Computed values

gas-phase dissociative electron attachment e⁻ + SiMe2Br2 → SiMe2Br + Br⁻ by r2SCAN-D4//ωB97X-D3(BJ) (remark: not checked against measurements) → thermodynamic threshold energy at 0 K 0.74 eV
the gas-phase ion-pair formation e⁻ + CoH2Cl → CoHCl⁺ (rearranged) + H⁻ + e⁻ by r2SCAN-D4//ωB97X-D3(BJ) (remark: not checked against measurements; a ground state's spin is unsure; a species has a lower, rearranged form) → thermodynamic threshold energy at 0 K 9.28 eV
e + FeOBr2 → Br + FeOBr+ + 2e (dissociative ionization, gas phase) by CCSD(T)//ωB97X-D3(BJ) (remark: not checked against measurements; some of this molecule's thresholds have a large triples correction; spin-contaminated) → thermodynamic threshold energy at 0 K 11.87 eV
gas-phase dissociative electron attachment e⁻ + AlH(NEtMe2) → Al(NEtMe2) + H⁻ by PBE0-D3(BJ)//ωB97X-D3(BJ) (remark: not checked against measurements) → thermodynamic threshold energy at 0 K 2.33 eV
gas-phase ion-pair formation e⁻ + Li(allyl) → Li⁺ + allyl⁻ + e⁻ by PBE0-D3(BJ)//ωB97X-D3(BJ) (remark: not checked against measurements) → thermodynamic threshold energy at 0 K 7.18 eV
gas-phase dissociative ionization e⁻ + isoprene → CH3C(CH2)CCH2 + H⁺ + 2 e⁻, parent molecule: 2-methyl-1,3-butadiene by CCSD(T)//ωB97X-D3(BJ) → thermodynamic threshold energy at 0 K 17.96 eV
gas-phase dissociative electron attachment e⁻ + SiMe2(CF3) → SiMe(CF3)⁻ + CH3 by ωB97M-V//ωB97X-D3(BJ) (remark: not checked against measurements) → thermodynamic threshold energy at 0 K 1.34 eV
gas-phase dissociative ionization e⁻ + ZnMe(StBu) → ZnMe⁺ + StBu + 2 e⁻ by PBE0-D3(BJ)//ωB97X-D3(BJ) (remark: not checked against measurements) → thermodynamic threshold energy at 0 K 10.71 eV
NH2⁻ formation from gaseous WF5(NH2) by electron-induced ion-pair dissociation, leaving WF5⁺ by ωB97M-V//ωB97X-D3(BJ) (remark: not checked against measurements) → thermodynamic threshold energy at 0 K 11.74 eV
the gas-phase dissociative electron attachment e⁻ + Nb(NtBu)Cl → Nb(NtBu)⁻ + Cl by B2GP-PLYP-D3(BJ)//ωB97X-D3(BJ) (remark: not checked against measurements; spin-contaminated) → thermodynamic threshold energy at 0 K 4.04 eV
gas-phase DEA reaction BHFCl + e⁻ → BHF⁻ + Cl by ωB97M-V//ωB97X-D3(BJ) (remark: not checked against measurements) → thermodynamic threshold energy at 0 K 5.00 eV
gas-phase dissociative electron attachment e⁻ + SnCl2(NEtMe) → SnCl(NEtMe)⁻ + Cl by PBE0-D3(BJ)//ωB97X-D3(BJ) (remark: not checked against measurements) → thermodynamic threshold energy at 0 K 1.44 eV
gas-phase dissociative electron attachment e⁻ + SnCl3(StBu) → SnCl3 + StBu⁻ by B2GP-PLYP-D3(BJ)//ωB97X-D3(BJ) (remark: not checked against measurements) → thermodynamic threshold energy at 0 K 0.91 eV
gas-phase dissociative ionization e⁻ + Hf(NMe2)(OMe) → Hf(NMe2) + OCH3⁺ (rearranged) + 2 e⁻ by B2GP-PLYP-D3(BJ)//ωB97X-D3(BJ) (remark: not checked against measurements) → thermodynamic threshold energy at 0 K 12.44 eV
gas-phase ion-pair formation e⁻ + Ir(MeCp)(C2H4) → Ir(C2H4)⁺ + MeCp⁻ + e⁻ by PBE0-D3(BJ)//ωB97X-D3(BJ) (remark: not checked against measurements) → thermodynamic threshold energy at 0 K 9.86 eV
gas-phase dissociative ionization e⁻ + Hf(tBu)Cl3 → Hf(tBu)Cl2⁺ (rearranged) + Cl + 2 e⁻ by PBE0-D3(BJ)//ωB97X-D3(BJ) (remark: not checked against measurements) → thermodynamic threshold energy at 0 K 11.82 eV
electron attachment to an isolated Ir(OAc)3 molecule with dissociation into neutral Ir(OAc)2 and the OAc⁻ anion by B2GP-PLYP-D3(BJ)//ωB97X-D3(BJ) (remark: not checked against measurements) → thermodynamic threshold energy at 0 K 0.20 eV
gas-phase dissociative ionization e⁻ + RhCp(N2) → Rh(N2)⁺ + Cp + 2 e⁻ by r2SCAN-D4//ωB97X-D3(BJ) (remark: not checked against measurements; a ground state's spin is unsure) → thermodynamic threshold energy at 0 K 10.87 eV
dissociation of an isolated SiClI3 molecule into SiClI2 and I⁻ upon capture of a free electron by B2GP-PLYP-D3(BJ)//ωB97X-D3(BJ) (remark: not checked against measurements) → thermodynamic threshold energy at 0 K -0.03 eV
gas-phase electron-impact dissociative ionization PtF + e⁻ → Pt⁺ + F + 2e⁻ by PBE0-D3(BJ)//ωB97X-D3(BJ) (remark: not checked against measurements; includes a large, rough spin-orbit shift) → thermodynamic threshold energy at 0 K 12.42 eV
gas-phase DEA reaction ReO2F2 + e⁻ → ReO2F⁻ + F by CCSD(T)//ωB97X-D3(BJ) (remark: not checked against measurements; some of this molecule's thresholds have a large triples correction) → thermodynamic threshold energy at 0 K 1.97 eV
gas-phase DEA reaction GeH2(NH2)2 + e⁻ → GeH(NH2)2⁻ + H by B2GP-PLYP-D3(BJ)//ωB97X-D3(BJ) (remark: not checked against measurements) → thermodynamic threshold energy at 0 K 2.02 eV
e + RuBr2 → Br + RuBr+ + 2e (dissociative ionization, gas phase) by r2SCAN-D4//ωB97X-D3(BJ) (remark: not checked against measurements) → thermodynamic threshold energy at 0 K 11.57 eV
dissociative electron attachment to gas-phase CrS producing Cr⁻ and S by B2GP-PLYP-D3(BJ)//ωB97X-D3(BJ) (remark: not checked against measurements) → thermodynamic threshold energy at 0 K 2.49 eV
gas-phase dissociative electron attachment e⁻ + Ru(acac)(cod) → Ru(acac)⁻ + cod, acac: acetylacetonato, cod: 1,5-cyclooctadiene by PBE0-D3(BJ)//ωB97X-D3(BJ) (remark: not checked against measurements) → thermodynamic threshold energy at 0 K 3.25 eV
the gas-phase dissociative electron attachment e⁻ + Ru(allyl) → Ru⁻ + allyl by r2SCAN-D4//ωB97X-D3(BJ) (remark: not checked against measurements; an atom's spin-orbit lowering may be too small) → thermodynamic threshold energy at 0 K 1.82 eV
gas-phase dissociative electron attachment e⁻ + BMe2(OAc) → BMe2⁻ + OAc by ωB97M-V//ωB97X-D3(BJ) (remark: not checked against measurements) → thermodynamic threshold energy at 0 K 5.78 eV
gas-phase dissociative ionization e⁻ + Zr(NEt2) → Zr + NEt2⁺ (rearranged) + 2 e⁻ by CCSD(T)//ωB97X-D3(BJ) (remark: not checked against measurements; a ground state's spin is unsure; an atom's spin-orbit lowering may be too small) → thermodynamic threshold energy at 0 K 8.72 eV
gas-phase dissociative ionization e⁻ + SeMe(NCO) → Se(NCO) + CH3⁺ + 2 e⁻ by B2GP-PLYP-D3(BJ)//ωB97X-D3(BJ) (remark: not checked against measurements) → thermodynamic threshold energy at 0 K 12.30 eV
gas-phase dissociative electron attachment e⁻ + SiCl3(NMe2) → SiCl3 + NMe2⁻ by ωB97M-V//ωB97X-D3(BJ) (remark: not checked against measurements) → thermodynamic threshold energy at 0 K 3.75 eV
gas-phase DEA reaction TaCl5(C2H4) + e⁻ → TaCl4(C2H4)⁻ + Cl by ωB97M-V//ωB97X-D3(BJ) (remark: not checked against measurements) → thermodynamic threshold energy at 0 K 0.20 eV
electron-impact ion-pair formation from gas-phase GaHF giving GaH⁺ and F⁻ by ωB97M-V//ωB97X-D3(BJ) (remark: not checked against measurements) → thermodynamic threshold energy at 0 K 9.07 eV